According to r2SCAN, Pb<sub>2</sub>IF<sub>3</sub> (space group P4/nmm, tetragonal) has an electronic permittivity by r2SCAN of 4.54.
At the r2SCAN, of the electrons alone, at long wavelengths level, Pb<sub>3</sub>TiO<sub>6</sub> (space group R3, rhombohedral) shows a refractive index of 2.321 and a birefringence of 0.241.